Simulation summary

formula	symmetry	case	theory	result	expt.
hexagonal Na3Sb	#194	-	DFT (PBEsol)	harmonic average of the effective mass of holes over crystal directions 0.186 mₑ	-
BeCdSSe	P3m1	-2.25% biaxial strain in the (0001) plane	revPBE	harmonic average of the effective mass of holes over crystal directions 0.366 mₑ	-
AlB2N2P	#119	biaxially strained by +2.4% in the (001) plane, cell otherwise fixed	DFT (r2SCAN)	harmonic average of the effective mass of holes over crystal directions 0.401 mₑ	-
3C-SiC	#216	shear strain of +5.4% between the [001] and [110] directions	DFT (PBE)	harmonic average of the effective mass of holes over crystal directions 0.525 mₑ	unstrained SiC (3C, F-43m): hole mass 0.45 m_e
ordered In0.25Ga0.75P	#115	-	DFT (LDA)	harmonic average of the effective mass of holes over crystal directions 0.181 mₑ	-
chalcopyrite-type LiPN2	-	-	DFT (r2SCAN)	harmonic average of the effective mass of holes over crystal directions 1.210 mₑ	-
cubic BP	-	-	DFT (r2SCAN)	harmonic average of the effective mass of holes over crystal directions 0.267 mₑ	-
AlH3	R-3c	at 5 GPa	revPBE+D3(BJ)	harmonic average of the effective mass of holes over crystal directions 0.882 mₑ	-
B2AsSb	R3m	+1.5% uniaxial strain along [0001]	PBE+D3	harmonic average of the effective mass of holes over crystal directions 0.229 mₑ	-
antifluorite Li2O	-	biaxially strained by +2% in the (001) plane, cell otherwise fixed	DFT (PBE)	harmonic average of the effective mass of holes over crystal directions 1.323 mₑ; strain energy 4.350 meV per atom; mean in-plane normal stress in the tension-positive convention 3.956 GPa	-
Na3As-type Li3P	-	(11-20) biaxial strain, ε = +1.5%	DFT (r2SCAN)	harmonic average of the effective mass of holes over crystal directions 0.620 mₑ	-
AlBN2	#156	-2.25% [1-100] uniaxial strain	PBE+D4	harmonic average of the effective mass of holes over crystal directions 0.851 mₑ; strain energy 4.889 meV per atom; σ_uniaxial (tensile > 0) -8.679 GPa	-